Simulation summary

PBEsol predicts that ScRuFe2O6 in R3 has a heat of formation of -1.84 eV atom⁻¹.
PET-OMAD-S+D3(BJ) (machine-learned potential) predicts that ordered Cd0.5Hg0.5Cl0.75I1.25 in Pmm2 (remark: doubtful: it relaxed to a cell whose proportions differ from the given one's by over 8%) has a heat of formation of -0.78 eV atom⁻¹.
MACE-MPA-0 (machine-learned potential) predicts that OsTeSe in Pmn2_1 has a heat of formation of -0.10 eV atom⁻¹.
PBEsol gives CaCo2O4 in Fd-3m a heat of formation of -1.65 eV atom⁻¹.
In experiments on BaH2 (Pnma), the formation enthalpy is -178.7 kJ/mol (single crystal, 298 K). PBE gives BaH2 in Pnma (remark: doubtful: it includes the strain energy of another functional's geometry) a heat of formation of -0.49 eV atom⁻¹.
PBE gives LiAg2 in P2/m (remark: doubtful: it includes the strain energy of another functional's geometry) a heat of formation of -0.11 eV atom⁻¹.
PBE+U predicts that CoIn2O4 in Fd-3m has a heat of formation of -1.76 eV atom⁻¹.
revTPSS gives Cr3Pt in P6_3/mmc a heat of formation of 0.05 eV atom⁻¹.
PBEsol gives MoCu in R-3m a heat of formation of 0.34 eV atom⁻¹.
r2SCAN+SOC gives Hf2CN in P4/mmm (remark: doubtful: it includes the strain energy of another functional's geometry) a heat of formation of -1.58 eV atom⁻¹.
PBE+U predicts that MnVO2F2 in Ama2 has a heat of formation of -2.67 eV atom⁻¹.
r2SCAN gives VTaNbC3 in P3m1 (remark: doubtful: it includes the strain energy of another functional's geometry) a heat of formation of -0.63 eV atom⁻¹.
PBE gives MgAg4Sn in F-43m a heat of formation of -0.05 eV atom⁻¹.
AM05 predicts that Ge2SbGaTe5 in P3m1 (remark: doubtful: it includes the strain energy of another functional's geometry) has a heat of formation of -0.12 eV atom⁻¹.
PBE gives Y3Ni13B2 in P6/mmm a heat of formation of -0.43 eV atom⁻¹.
PBE+D3(BJ) predicts that In2B4N5As in P3m1 has a heat of formation of -0.24 eV atom⁻¹.
PBE+U gives GdNi2Ga2Al in P6/mmm a heat of formation of -0.58 eV atom⁻¹.
PBE gives MnRuPt2Ni4 in Pmm2 a heat of formation of -0.07 eV atom⁻¹.
Experimentally, SiC (phase not stated) has a formation enthalpy of -65.3 kJ/mol, or -0.338 eV/atom (298 K, marked uncertain). PBE gives silicon carbide in P6_3/mmc (remark: doubtful: it includes the strain energy of another functional's geometry) a heat of formation of 0.52 eV atom⁻¹.
r2SCAN gives ordered Ta0.25Nb0.75C in R-3m a heat of formation of -0.71 eV atom⁻¹.
MACE-MPA-0 (machine-learned potential) gives PtPd3SiGe3 in Pm a heat of formation of -0.49 eV atom⁻¹.
PW91 predicts that ScGa2AlO6 in R3 (remark: doubtful: it includes the strain energy of another functional's geometry) has a heat of formation of -2.54 eV atom⁻¹.
PBE gives barium aluminum niobate in P4/mmm a heat of formation of -2.88 eV atom⁻¹.
PET-MAD-S 1.6 (machine-learned potential) gives GaAlN2 in R3m a heat of formation of -1.15 eV atom⁻¹.
SevenNet-l3i5 (machine-learned potential) gives Ba3Ru2SnO9 in Cmmm a heat of formation of -1.85 eV atom⁻¹.
revPBE gives zinc silicon nitride in P3m1 (remark: doubtful: it includes the strain energy of another functional's geometry) a heat of formation of -0.33 eV atom⁻¹.
r2SCAN+rVV10 predicts that Ge2BiGaS5 in P3m1 has a heat of formation of -0.38 eV atom⁻¹.
PBE+U gives EuB2C2 in P4_2/mmc a heat of formation of -0.18 eV atom⁻¹.
PET-OMat-S (machine-learned potential) gives a sheet of Cd2BiI a heat of formation of -0.17 eV atom⁻¹.
PBE predicts that Mg4OSe3 in R3m has a heat of formation of -1.39 eV atom⁻¹.
PBEsol predicts that Pd3In4 in I4/mmm has a heat of formation of -0.43 eV atom⁻¹.
PBE+D3(BJ) predicts that SnCd2ZnO4 in P3m1 (remark: doubtful: it includes the strain energy of another functional's geometry) has a heat of formation of -1.06 eV atom⁻¹.